First-principles data

CH3* + O* → CH2* + OH* on Mo(110) by optB88-vdW//rev-vdW-DF2 (remark: not checked against measurements) => reaction energy E_rxn, non-interacting separate adsorbates 0.91 eV
gaseous trimethyl(methylcyclopentadienyl)platinum (Pt(MeCp)Me3), C atom (bonded to H, 2 C and Pt; C-C 1.43 Å, C-Pt 2.33 Å; one of 2 alike), isolated molecule by r²SCAN+rVV10 => internuclear distance of the carbon-hydrogen bond 1.08 Å
wurtzite AlN with Hf on 2.08% of the cation sites and C on 2.08% of the anion sites, stress-free, one quasi-random Al47HfCN47 cell by LDA (remark: not checked against measurements) => a-axis lattice parameter 3.106 Å, lattice parameter c 4.936 Å
c-boron nitride, Al interstitial defect (Al_i) by HSE (remark: a lower state may be missing; the guest may have taken a host atom's site; not converged with the cell's size; the host's gap may be too narrow; this method missed its lab check) => ε(-/0) − E_v 4.74 eV, E_c − ε(-/0) 1.05 eV